Calculated properties

DD-PBE0 on HSE06 geometries gives the Sn_Ga–O_i complex in beta-Ga2O3 (space group C2/m, No. 12) (charge 0, spin 1/2, on the Ga site with 6 O at a mean 2.00 Å, about C1 symmetry, nucleus: O with 2 Ga at 2.01 to 2.22 Å, 2 O at 2.11 to 2.15 Å and 1 Sn at 2.20 Å, part of the defect and with the most spin) (remark: this charge is never the stable one) an isotropic ¹⁷O hyperfine constant A_iso of -34.8 MHz, a ¹⁷O dipolar hyperfine coupling T (A∥ = a_iso + 2T) of -111 MHz, a CQ(¹⁷O) of -9.81 MHz and a Voronoi spin population of the atom of 0.661 electrons. DD-PBE0 on HSE06 geometries gives the F_O–Y_Hf complex in HfO2 (space group Pca21, No. 29) (charge -1, spin 1/2, on the O site with 3 Hf at a mean 2.10 Å, about C1 symmetry, nucleus: O with 4 Hf at 2.12 to 2.21 Å, 2.13 Å from the atom with the most spin) (remark: this charge is never the stable one; the electron may be partly the host's own) an isotropic ¹⁷O hyperfine constant A_iso of -10.2 MHz, a ¹⁷O dipolar hyperfine coupling T (A∥ = a_iso + 2T) of -7.42 MHz, a CQ(¹⁷O) of 0.84 MHz and a Voronoi spin population of the atom of 0.096 electrons.